r²SCAN gives BeTiC (space group I4₁md, No. 109) a net magnetization of 0.0 μB/atom. r2SCAN+U predicts that LiVO(AsO4) (space group Cmme) (remark: the magnetic order is undecided) has a maximum atomic magnetic moment μ_max of 0.71 μ_B, a magnetization of 0.12 T and an energy by which FM order is favored over the best competing order of 0.0 meV per magnetic atom. r2SCAN+U gives Na2Ni(SeO4)2·2H2O (space group P-1) a net magnetization of 0.0 μB/atom. r²SCAN predicts that RhNi₂CaB₂ (space group P6/mmm, No. 191) has a ΔEf of -0.5 eV per atom. r²SCAN predicts that MgPb₂F₆ (space group Fmm2, No. 42) has a calculated density of 7.47 g/cc, a formation energy with respect to competing phases of 5 meV per atom and a cohesive energy of 4.39 eV per atom. r²SCAN predicts that Co6H (space group R-3m) has a cell volume per atom of 10 Å3/atom. r2SCAN+rVV10 gives RaAl2Te4 (space group I422) a ΔEf of -1.0 eV per atom. r²SCAN gives TlNaCs₂F₆ (space group Fm3̄m, No. 225) a cell volume per atom of 18 Å3/atom. r²SCAN gives V₅Si₃B (space group P6₃/mcm, No. 193) a calculated density of 5.43 g/cc, a formation energy with respect to competing phases of 1 meV per atom, a cohesive energy of 5.52 eV per atom and a N(EF) of 0.56 per eV per atom. r²SCAN gives Sc₂BiGdO₆ (space group Pmn2₁, No. 31) a cell volume per atom of 13 Å3/atom. HSE06 predicts that Ba2ZrO4 (space group I4/mmm) has a calculated band gap Eg of 3.9 eV. r²SCAN predicts that ReU₂B₆ (space group Pbam, No. 55) has a calculated band gap Eg of 0.0 eV. r2SCAN+rVV10 gives Mn₂CoK₂S₄ (space group Ibam, No. 72) a calculated density of 3.15 g/cc, a formation energy with respect to competing phases of -4 meV per atom and a cohesive energy of 4.04 eV per atom. r²SCAN predicts that Tc₂Re₂ZrHf (space group R3m, No. 160) has a calculated band gap Eg of 0.0 eV. PBE gives CrGdS₃ (space group Pnma, No. 62) a calculated density of 5.54 g/cc, a formation energy with respect to competing phases of 14 meV per atom and a cohesive energy of 4.80 eV per atom. Experiment gives CrGdS3 (monoclinic, P21/c) a density of 5.29 g/cm³ (X-ray density). r2SCAN+rVV10 gives CdCl2-type NiBr₂ a ΔEf of -0.7 eV per atom. Experiment gives it a formation enthalpy of -212 kJ/mol, or -0.732 eV/atom (298 K).